Calculated properties

At the r2SCAN meta-GGA level, the (11-22) surface plane of hexagonal La5Ge3 [P63/mcm] shows a surface energy of 0.83 J/m2.
According to r2SCAN meta-GGA, the (112) surface plane of tetragonal Nb7Ga24Bi [P4/mmm] (remark: perhaps lowered by a distortion) has a surface energy of 0.90 J/m2.
According to r2SCAN meta-GGA, the (101) surface plane of triclinic Cu2HgSiTe2Se2 [P1] has a surface energy of 0.31 J/m2.
According to r2SCAN+rVV10, the (331) surface plane of pyrochlore gadolinium hafnate has a surface energy of 1.54 J/m2.